[r²SCAN] KNOF2 (Pnma), (001) surface, ending in O over K: energy of occupied surface states above the valence band maximum = 0.21 eV, average surface stress (f_xx + f_yy)/2 (positive in tension) = 0.0 N/m
[r²SCAN] rhombohedral LaAlO3 (R-3c), Hf on Al's site next to a vacancy of Al: association energy (positive means attraction) for Hf_Al⁺ + V_Al³⁻ -> (Hf_Al-V_Al)²⁻ = 0.16 eV
[r²SCAN] hexagonal LaO4P, (10-10)-oriented surface, terminated by 2 O, with LaP beneath, from the bulk band edges: electron affinity χ = 1.98 eV
[r2SCAN+rVV10] AgAuBaBi2 (P2_1/m, #11), (0 0 1)-oriented surface, Ba-terminated, with Bi beneath and, on the other side, Ag-terminated, with 2 Bi beneath: average surface energy of the two slab faces = 0.74 J/m2, mean direction-averaged surface stress (tensile positive) = 0.0 N/m
[r2SCAN with HSE06 band edges] AlGa7P8 (F-43m, #216), point defect O_P, 16e position (0.38, 0.38, 0.38), grown under conditions most conducive to this defect: energy of formation for net charge +1 with the electron chemical potential at the VBM = 2.28 eV, energy of formation for net charge 0 with the electron chemical potential at the VBM = 3.45 eV, energy of formation for net charge -1 with the electron chemical potential at the VBM = 4.95 eV
[r²SCAN] hexagonal Dy2O3, (01-11)-oriented surface, O-terminated, with Dy beneath (remark: 4f levels left out): theoretical electronic band gap of the surface = 4.33 eV
[r²SCAN] In4Rh2Y5 (Pbam, #55), point defect V_In⁰, 4h position, fractional coordinates 0.21, 0.57, 0.5, under indium-rich conditions: unrelaxed defect formation energy = 2.31 eV, ΔM_tot = 0.0 μ_B
[HSE] ZrTe0.062O1.938 (P2_1/c, #14), random solid solution (remark: The cell didn't keep the structure that is given, since its atoms moved up to 0.9 Å from their sites, so its values are those of a distorted form): theoretical E_gap = 3.30 eV
[r²SCAN] BClN2Sr2 (Pnma, #62), point defect V_B⁰, B-rich growth conditions: defect formation energy = 5.04 eV
[r²SCAN] Er-124 (Ba2Cu4ErO8), (0 1 0)-oriented surface, Cu-terminated, with 2 O beneath: E_vac − E_F = 5.67 eV
[r2SCAN+U] NiMo0.625W0.375O4 (P2/c, #13), random solid solution: average sphere-integrated spin moment magnitude per Ni atom = 1.69 μ_B
[r²SCAN] V0.767Mo0.233B (Cmcm, #63), random solid solution: mixing energy per atom (ΔE_mix) = -6.0 meV per atom, regular solution parameter Ω = -0.067 eV per shared site, density = 6.45 g/cm³, volume expansion relative to Vegard's rule = 0.4 %
[HSE] HfSiO4 (I41/amd), F on O's site next to a vacancy of Hf (remark: F_O–v_Hf(-5) has rearranged away from the named sites; the host may rearrange around F_O–v_Hf(-5); F_O–v_Hf(-5) may not be converged): metastable (4−/5−) charge transition level above the VBM = 6.11 eV, metastable (4−/5−) charge transition level below the CBM = 1.13 eV
[r2SCAN+rVV10] S4Se2W3 (P3m1, #156), (0001)-oriented surface, S-terminated, with W, S and Se beneath: average surface energy of the two slab faces = 0.19 J/m2, cleavage energy = 23.9 meV/Å², mean direction-averaged surface stress (tensile positive) = 0.0 N/m
[r2SCAN+rVV10] Ca2GeNi (R3m, #160): exfoliation energy per unit area = 48.4 meV/Å², exfoliation energy = 174 meV per atom, single-layer electronic density of states at the Fermi energy = 0.49 per eV per atom, work function of the layer = 2.85 eV, vertical distance between the top and bottom atoms of a layer = 3.51 Å
[r2SCAN+rVV10] In3RbS5 (P2/m, #10), (1 0 1)-oriented surface, terminated by half a layer of Rb, with Rb and S beneath: outward relaxation of surface Rb atoms relative to the slab center = -0.37 Å
[DD-RSH-CAM] Ba3ZnON2 (P4/mmm), N vacancy (remark: further charges may be stable): (2+/+) charge transition level above the VBM = 0.21 eV, (2+/+) charge transition level below the CBM = 1.56 eV, (+/0) charge transition level above the VBM = 1.77 eV, (+/0) charge transition level below the CBM = 0.00 eV
[r²SCAN] As2BaOTi2 (P4/mmm, #123), (1 0 0)-oriented surface, terminated by half a layer of TiAs2, with BaTiO beneath: outward relaxation of surface As atoms relative to the slab center = -0.11 Å, outward relaxation of surface Ti atoms relative to the slab center = -0.18 Å
[r2SCAN+rVV10] Cl4ErNa (P2/c, #13), (0 1 0)-oriented surface, terminated by 2 Cl, with Na beneath (remark: 4f levels left out): average surface stress (f_xx + f_yy)/2 (positive in tension) = 0.3 N/m
[r²SCAN] B4O7Sr (Pmn2_1, #31), point defect V_Sr⁰, Sr-rich growth conditions: defect formation energy = 11.57 eV
[HSE] Ba2SSe (R-3m, #166), point defect V_Se (remark: further charges may be stable): (2+/+) charge transition level above the VBM = 1.81 eV, (2+/+) charge transition level below the CBM = 1.10 eV, (+/0) charge transition level above the VBM = 2.88 eV, (+/0) charge transition level below the CBM = 0.02 eV
[r2SCAN+rVV10 with HSE06 band edges] 3R-MoSe2 (R3m, #160), point defect As_Se, Wyckoff position 3a (0, 0, 0.42): (0/−) charge transition level above the VBM = 0.08 eV, (0/−) charge transition level below the CBM = 1.33 eV
[r²SCAN] SrBi2Nb2O9 (Cmc21), (100) surface, ending in half a plane of O over Bi: outward relaxation of surface O atoms relative to the slab center = 0.02 Å
[r2SCAN+rVV10] stannite CdCu2GeTe4, (0 0 1)-oriented surface, terminated by half a layer of Cu, with 2 Te beneath: average surface stress (f_xx + f_yy)/2 (positive in tension) = 0.1 N/m
[DD-RSH-CAM] NbS4 (C2/c, #15), point defect P_S, 8f site at (0.25, 0.44, 0.56): (0/−) charge transition level above the VBM = 0.88 eV, (0/−) charge transition level below the CBM = 0.98 eV
[r2SCAN+rVV10 with HSE06 band edges] Bi2O4Sr (C2/m, #12), point defect Ni_Bi, 4i site, fractional coordinates 0.42, 0, 0.73, growth regime where this defect forms most readily (remark: further charges may be stable): defect formation energy at mid-gap = 1.22 eV
[r²SCAN] L12 HfRh3, (1 1 0)-oriented surface, terminated by half a layer of Rh, with HfRh beneath: E_vac − E_F = 4.27 eV
[HSE] scheelite-type GeHfO4, (0 0 1)-oriented surface, terminated by 2 O, with HfGe beneath, from the bulk band edges: ionization potential (IP) = 8.85 eV
[r2SCAN with HSE06 band edges] Sr5Mo2N7 (P-1), S on N's site, site 2i at 0.47 0.35 0.42, in the growth that favours it most (remark: further charges may be stable): defect formation energy at mid-gap = 1.98 eV
[r2SCAN with HSE06 band edges] alpha-GaO4P (P3_121, #152), point defect Mg_Ga, at the chemical potential limit most favorable to the defect (remark: further charges may be stable): energy of formation for net charge 0 with the electron chemical potential at the VBM = 1.73 eV, energy of formation for net charge -1 with the electron chemical potential at the VBM = 3.97 eV
[r²SCAN] ZnSnF6 (R-3), (10-14) surface, ending in half a plane of F over half a plane of F and ZnSnF2: energy of occupied surface states above the valence band maximum = 0.80 eV, average surface stress (f_xx + f_yy)/2 (positive in tension) = 0.5 N/m
[r²SCAN] K2InCl5·H2O (Pnma, #62), (1 0 0)-oriented surface, terminated by 2 H, with O, Cl and 2 Cl beneath: energy of occupied surface states above the valence band maximum = 0.13 eV, average surface stress (f_xx + f_yy)/2 (positive in tension) = 0.1 N/m